Computed values

HSE06-D3(BJ)//r2SCAN+rVV10 gives the reaction Ru(acac)2(CO)2 → Ru(acac)2(CO)* + CO (Ru(acac)2(CO)2 = bis(acetylacetonato)dicarbonylruthenium) on amorphous Si3N4 with 4.3×10¹⁴ cm⁻² NH2 and 4.3×10¹⁴ cm⁻² NH (surface cell area 2.33 nm²) (remark: r2SCAN+rVV10 missed its lab check on barriers; its edge-sharing tetrahedra may be unusually reactive; one patch of a glass that a learned potential made; the saddle may be that of another motion; the slab has a lower form) a reaction barrier from the adsorbed state of 1.75 eV and an energy of the transition state with respect to the separated reactants of 0.60 eV. transition-state theory on HSE06-D3(BJ)//r2SCAN+rVV10 gives the reaction O-H* + HfCl4 → O-HfCl3* + HCl at a full inhibitor layer of ethanol (bound by EtOH + OH* → C2H5O* + H2O; 5.6 per nm²), less one molecule per cell, on Cu2O(100) with 5.6 bridging OH per nm² (a model of copper's native oxide) (1.43 nm² cell, gas at 10 Pa) (remark: not checked against measurements; with estimated vibrations) an Arrhenius parameter E_a for the rate constant from the adsorbed state at 250 °C of 0.88 eV, a lg(k_rev/s⁻¹), T = 250 °C of 9.1 and a log10 of the reactive uptake coefficient at 250 °C of -2.2. transition-state theory on optB88-vdW//r2SCAN+rVV10 gives the reaction [C6H5N]H* + Hf(NMe2)4 → [C6H5N]Hf(NMe2)3* + HNMe2 (Hf(NMe2)4 = tetrakis(dimethylamido)hafnium) at a full inhibitor layer of aniline (bound by aniline → C6H6N* + H*; 1.7 per nm²) on adsorbate-free amorphous HfO2 (surface cell area 1.19 nm², p = 10 Pa) (remark: not checked against measurements; one patch of a glass that a learned potential made; with estimated vibrations) a log10 of the net turnover frequency in s⁻¹ at 150 °C, neglecting competing reactions of -10.7, a log10 of the net turnover frequency in s⁻¹ at 250 °C, neglecting competing reactions of -8.2 and a log10 of the net turnover frequency in s⁻¹ at 350 °C, neglecting competing reactions of -7.9. transition-state theory on optB88-vdW//r2SCAN+rVV10 predicts that the reaction Al(iBu)3 → C12H26Al* + H* (by C-H scission; Al(iBu)3 = triisobutylaluminium) at a full inhibitor layer of butanethiol (bound by BuSH → C4H9S* + ½ H2; 6.1 per nm²) on W(110) (clean surface) (surface cell area 1.48 nm², p = 10 Pa) (remark: not checked against measurements; from a constrained structure, not a true saddle; the final products' energy is unknown; with estimated vibrations) has a log10 of the net turnover frequency in s⁻¹ at 150 °C, neglecting competing reactions of -56.9, a log10 of the net turnover frequency in s⁻¹ at 250 °C, neglecting competing reactions of -46.8 and a log10 of the net turnover frequency in s⁻¹ at 350 °C, neglecting competing reactions of -39.8. transition-state theory on rev-vdW-DF2//r2SCAN+rVV10 predicts that the reaction MoO2Cl2 → MoO2Cl* + Cl* at a full inhibitor layer of butanethiol (bound by BuSH → C4H9S* + ½ H2; 6.5 per nm²) on NiAl(110) (clean surface) (surface cell area 0.92 nm², p = 10 Pa) (remark: not checked against measurements; an inhibitor lifts off the surface, over an unknown barrier; from a constrained structure, not a true saddle; includes a rearrangement of the surface; the inhibitors move aside, over an unknown barrier; the top may be a constrained point on the way into the layer; with estimated vibrations) has an Arrhenius parameter E_a for the rate constant from the adsorbed state at 400 °C of 1.22 eV, a lg(k/s⁻¹) for the reaction starting from the adsorbed state, 400 °C of 2.1 and a log₁₀ of the forward reaction rate per surface site (s⁻¹) at 400 °C, back reaction ignored of -7.2. transition-state theory on rev-vdW-DF2//r2SCAN+rVV10 predicts that H2O adsorbed on a full inhibitor layer of (dimethylamino)trimethylsilane (bound by SiMe3(NMe2) + H* → SiC3H9* + C2H7N; 2.5 per nm²) on native-oxide model for ruthenium consisting of a disordered RuO2 layer on Ru(0001) with 3.8 OH per square nanometre (surface cell area 1.57 nm²) (remark: r2SCAN+rVV10 missed its lab check on layers' densities and losses; its electronic state is in doubt; one patch of a glass that a learned potential made) has an Arrhenius activation energy of molecular desorption at 250 °C of 0.67 eV, a lg(k_des/s⁻¹), molecular desorption, T = 150 °C of 9.2, a lg(k_des/s⁻¹), molecular desorption, T = 250 °C of 10.7, a lg(k_des/s⁻¹), molecular desorption, T = 350 °C of 11.8 and a lg(k_des/s⁻¹), molecular desorption, T = 450 °C of 12.5. r2SCAN+rVV10 predicts that the reaction Ru(tmm)(CO)3 → C7H5O3Ru* + H* (by C-H scission; Ru(tmm)(CO)3 = tricarbonyl(trimethylenemethane)ruthenium) at a full inhibitor layer of acetone (bound by acetone → C3H5O* + ½ H2; 4.4 per nm²) on Ru(0001) (clean surface) (surface cell area 1.57 nm²) (remark: an unconfirmed saddle; the inhibitors move aside, over an unknown barrier) has a QTAIM charge of the reacting Ru atom at the transition state of 0.12 e, a QTAIM charge of the reacting C atom at the transition state of -0.34 e and a QTAIM charge of the reacting H atom at the transition state of -0.03 e. rev-vdW-DF2//r2SCAN+rVV10 gives the reaction SiH2(NEt2)2 → C8H21N2Si* + H* (by C-H scission; SiH2(NEt2)2 = bis(diethylamino)silane) at a full inhibitor layer of butanethiol (bound by BuSH → C4H9S* + ½ H2; 6.1 per nm²), less one molecule per cell, on Cu(111) (clean surface) (surface cell area 1.48 nm²) (remark: not checked against measurements) a ΔE_rxn (separated reactants → adsorbed products) of 1.53 eV. transition-state theory on optB88-vdW//r2SCAN+rVV10 predicts that the reaction O-H* + Mo(NtBu)2(NMe2)2 → O-Mo(NtBu)(NHtBu)(NMe2)2* (Mo(NtBu)2(NMe2)2 = bis(tert-butylimido)bis(dimethylamido)molybdenum) on native oxide of Co metal (wurtzite CoO(0001) model, 5.7 bridging OH groups per nm²) (surface cell area 1.40 nm², p = 10 Pa) (remark: r2SCAN+rVV10 missed its lab check on sticking probabilities; this method nearly closes the oxide's gap; with estimated vibrations) has a lg(k/s⁻¹) for the reaction starting from the adsorbed state, 250 °C of 10.1. transition-state theory on r2SCAN+rVV10 predicts that the reaction [C6H9]* + RuO4 → [C6H9]O2RuO2* at a full inhibitor layer of 1-hexyne (bound by BuCCH → C6H9* + ½ H2; 5.6 per nm²) on TiN(100) (clean surface) (surface cell area 1.78 nm², p = 10 Pa) (remark: not checked against measurements; from a constrained structure, not a true saddle; its electronic state is in doubt; other bonds change too; the rate leaves out the wait in a deeper state, so may be far too fast; the top may be a constrained point on the way into the layer; with estimated vibrations) has a lg(k_rev/s⁻¹), T = 250 °C of -42.9 and a log10 of the reactive uptake coefficient at 250 °C of 0.0. transition-state theory on optB88-vdW//r2SCAN+rVV10 gives the reaction O-H* + Ru(EtCp)(dmpd) → O-Ru(EtCp)* + Hdmpd (Ru(EtCp)(dmpd) = (2,4-dimethylpentadienyl)(ethylcyclopentadienyl)ruthenium) at a full inhibitor layer of butylphosphonic acid (bound by BuPO3H2 + OH* → PC4H10O3* + H2O; 0.7 per nm²) on methylated amorphous SiO2 (a model of SiOCH), with 2.8 Si-CH3 and 1.4 OH per nm² (1.45 nm² cell, gas at 10 Pa) (remark: not checked against measurements; from a constrained structure, not a true saddle; one patch of a glass that a learned potential made; the slab may have a lower form; the top may be a constrained point on the way into the layer; with estimated vibrations) a log10 of the net turnover frequency in s⁻¹ at 150 °C, neglecting competing reactions of -13.3, a log10 of the net turnover frequency in s⁻¹ at 250 °C, neglecting competing reactions of -11.0 and a log10 of the net turnover frequency in s⁻¹ at 350 °C, neglecting competing reactions of -9.4. transition-state theory on r2SCAN+rVV10 gives the reaction [C4H9S]* + Ru(EtCp)2 → EtCp* + [C4H9S]Ru(EtCp) (Ru(EtCp)2 = bis(ethylcyclopentadienyl)ruthenium) at a full inhibitor layer of butanethiol (bound by BuSH → C4H9S* + ½ H2; 7.0 per nm²) on Rh(111) (clean surface) (surface cell area 0.99 nm², p = 10 Pa) (remark: not checked against measurements; a structure isn't fully relaxed; a surface atom is drawn up, over an unknown barrier; an inhibitor lifts off the surface, over an unknown barrier; from a constrained structure, not a true saddle; r2SCAN+rVV10's magnetism here may be an artefact; with estimated vibrations) a log10 of the prefactor of the reaction from the adsorbed state in s⁻¹ at 250 °C of 13.0 and a lg(k/s⁻¹) for the reaction starting from the adsorbed state, 250 °C of -37.7. transition-state theory on optB88-vdW//r2SCAN+rVV10 predicts that H2 adsorbed on amorphous Al2O3 with 7.2 OH per nm², carrying the product of O-H* + RuCpEt(CO)2 → O-RuEt(CO)2* + CpH (1.11 nm² cell) (remark: not checked against measurements; one patch of a glass that a learned potential made; the precursor's own reaction is doubtful; the slab has a lower form) has a lg(k_des/s⁻¹), molecular desorption, T = 150 °C of 12.5, a lg(k_des/s⁻¹), molecular desorption, T = 250 °C of 12.5, a lg(k_des/s⁻¹), molecular desorption, T = 350 °C of 12.5 and a lg(k_des/s⁻¹), molecular desorption, T = 450 °C of 12.5.